| crystal | symmetry | case | method | remark | result |
|---|---|---|---|---|---|
| WC | P-6m2 | Cr migration by the vacancy mechanism, on W's site, paired with a vacancy of W | RPBE on r2SCAN geometries | the same calculation in r2SCAN missed its lab check | diffusion activation energy at constant vacancy concentration 3.61 eV |
| splitting of surface-bound Si3H8 into adsorbed SiH3SiH2SiH2 and one hydrogen adatom on the silicon-terminated (111) face of NiSi2 precovered with 15.6 nickel atoms per square nanometer | - | cell cross-section 1.15 nm^2 | rev-vdW-DF2 | this method missed its lab check on clean surfaces' barriers; an adsorbate has partly split; an adsorbed state may be short-lived | reverse activation energy relative to the separately adsorbed products 0.78 eV |
| non-crystalline In-Zn oxide of metal composition In:Zn = 2:1 | - | O atom (neighbours Zn at 1.91 Å (which has 5 O), Zn at 1.92 Å (4 O), In at 2.24 Å (4 O); 3.1 Å from the defect) at an O vacancy (charge 0; the missing O was bonded to 3 In; nearest metals In at 1.3 Å, In at 1.7 Å, In at 3.4 Å, Zn at 3.5 Å and In at 3.5 Å), broadened by 1 eV, energy scale aligned to the experimental peak of ZnO | r2SCAN with half a core hole | such values missed their lab check; a learned potential made the glass; the structure isn't a minimum in HSE06; it may ionize in a larger cell; includes a lasting rearrangement of the glass | leading-edge position of the O K-edge XAS at σ_abs = 0.25 Mb 530.87 eV; intensity-weighted mean energy of the O K-edge absorption (528–548 eV) 538.34 eV; O K-edge XAS peak position (1st of 2 peaks) 534.2 eV; O K-edge XAS peak position (peak 2 of 2) 539.6 eV |
| amorphous In-Ga-Zn oxide (In:Ga:Zn = 1:4:1) | - | O atom (bonded to 3 Ga; 3.94 Å from the defect) at interstitial H (charge -1; as a hydroxyl; nearest metals Ga at 2.3 Å, Ga at 2.4 Å, Ga at 2.6 Å, Ga at 2.7 Å and Ga at 2.8 Å) | HSE06 on r2SCAN geometries | such values missed their lab check; a learned potential made the glass; metals trap two of the electrons, and in HSE06 such forms are almost never as stable as charge +1; includes a lasting rearrangement of the glass | ¹⁷O quadrupole coupling C_Q (eQV_zz/h) 5.74 MHz |
| N on Si's site with added H near the interface of pseudomorphic Si0.75Ge0.25 on Si(001) | - | 7.2 Å deep in Si, measured from interface 1 | r2SCAN | one site in one model; shallow levels aren't counted | equilibrium defect charge state across the full band gap of Si0.75Ge0.25 0.00 e |
| one nitrogen atom introduced into the amorphous Ta50C25N25 structure | - | single-cell result, most stable binding site, local environment Ta 2.02, 2.06, 2.12, 2.27, 2.58 Å, without zero-point energy | PBEsol on rescaled r2SCAN geometries | not checked against measurements; a cell of the glass isn't fully settled; a most stable site has a host atom moved to another place, and a lower one may have been missed; a learned potential made the glass | lowest site solution energy per atom referenced to gaseous N2 -2.36 eV |
| clean AlN(10-10) surface | - | surface Al atom (bonded to 3 N, and to Cl of the adsorbate; level with the adsorbate-free surface's top heavy atom; one of 2 alike) beside the adsorbed product of the step Si2Cl6 → SiCl3* + SiCl3* (SiCl3 = trichlorosilyl), 1.08 nm⁻² coverage | PBEsol ΔSCF on r2SCAN+rVV10 geometries | its lab check passed, but had no case like this; its calibration, in a metal, may not carry over; the product may have lower forms | Al 2p3/2 core-level binding energy (CLBE, from the surface's pre-adsorption vacuum level, aligned to one measured peak) 77.91 eV |
| the aqueous cleavage of the Si-H bond of SiH(SiH3)2-H (a cluster model of silicon) by HF | - | 6 further explicit waters, etchant at 1 mol/L, associative path | ωB97M-V/C-PCM//B3LYP-D4 | this method missed its lab check; the change with temperature is unreliable | base-10 logarithm of the per-bond Eyring rate in s⁻¹ at 80 °C and an etchant concentration of 1 mol L⁻¹ -2.2 |
| CoSi2 | Fm-3m, No. 225 | Ir_{Co} defect, chemical potentials bounded by the elemental phases or spontaneous vacancy formation, competing compounds not considered | PBEsol on r2SCAN geometries | not checked against measurements | solution energy of Ir under Co-rich conditions, relative to bulk Ir 0.28 eV; solution energy of Ir under Si-rich conditions, relative to bulk Ir -1.45 eV |
| half-monolayer (2×1) phase of O in triply coordinated sites on Mo(110) | - | C atom (in CH3; bonded to 3 H, and to 3 Mo of the surface) of the adsorbed product of the step InMe3 → InMe2* + Me*, 0.89 nm⁻² coverage | r2SCAN ΔSCF on r2SCAN+rVV10 geometries | its lab check passed, but had no case like this; the product may have lower forms | C 1s BE (vs. EF, one-point calibration to experiment) 283.80 eV |
| N at the Cu(111)/Ti(0001) coincidence interface | - | areal solute density 1/0.66 nm⁻², commensurate 4:3 surface cells, θ = 30°, ε(Ti) = -0.6%, -0.6% | RPBE | not checked against measurements; an idealized interface, with no sites tried inside the Ti; a lower, rearranged form isn't counted | ΔE_seg for the lowest-energy segregation site, bulk Cu interstitial reference (negative = attractive) -3.96 eV |
| gaseous CrMe | - | name: methylchromium | binary-encounter-Bethe (BEB) theory on G0W0 levels//ωB97X-D3(BJ) | not checked against measurements | maximum total EI cross section 8.82 Å²; electron energy at which the ionization cross section peaks 72 eV |
| reaction Ni(acac)2(g) + 3 O2(g) → Ni(s) + 10 CO(g) + 7 H2(g) | - | acac: acetylacetonate | rev-vdW-DF2 | this method missed its lab check, putting depositions too far uphill | ΔE_elec of reaction 1.82 eV; Gibbs free energy change at 200 °C for gaseous reactants and products each at 1 bar -9.02 eV; Gibbs free energy change at 300 °C for gaseous reactants and products each at 1 bar -10.88 eV; Gibbs free energy change at 400 °C for gaseous reactants and products each at 1 bar -12.74 eV |
| zinc-blende InSb | F-43m | Pd on In's site, in the growth that favours it most, with chemical potentials relative to the elements of -0.9 eV for Pd and -0.33 eV for In | r2SCAN+rVV10 with HSE06 band edges | an unsure finite-size correction; not checked against measurements | charge-state 0 formation energy (EF at the VB maximum) 2.33 eV; formation energy with the Fermi level at midgap 2.33 eV |
| the reaction SiH2Cl2* → SiH2Cl* + Cl* on Si-terminated TaSi2(10-12) precovered with 3.9 N(CH3)2 per nm² | - | 1.53 nm² cell | harmonic transition-state theory on r2SCAN+rVV10//rev-vdW-DF2 | the same calculation in rev-vdW-DF2 missed its lab check on clean surfaces' barriers; the layer rearranges into a higher form than its reference, and a lower one may exist; further bonds break past the saddle | log₁₀(k_−1/s⁻¹), reverse step, per site with θ = 1 for each reacting adsorbate, T = 300 °C -0.1; log10 of the probability of reaction per impinging gas molecule at 300 °C, provided the layer does not block it -9.5 |
| 4H-SiC | P63mc | S on C's site next to vanadium (V, which isn't a vacancy) on Si's site, 4H polytype, charge +1, spin 1, on the quasi-cubic site of C and the quasi-cubic site of Si, about C3v symmetry, nucleus: Si with 3 C at 1.84 to 1.85 Å and 1 S at 2.18 Å, 3.73 Å from the atom with the most spin, mean of 3 alike | r2SCAN on HSE06 geometries | the isotropic part lacks core polarization | ²⁹Si Fermi contact term -8.69 MHz; ²⁹Si anisotropic hyperfine parameter b (with A∥ = a + 2b) -0.96 MHz |